{"compound": "PtSSe", "space_group": "P3m1", "system": "(0001) plane strained biaxially by +1.5%", "method": "r2SCAN+rVV10", "cell volume per atom [A^3/atom]": 20.0}
{"compound": "KGdSeS", "space_group": "P2/m", "method": "DFT (PBEsol)", "incompressibility [GPa]": 41}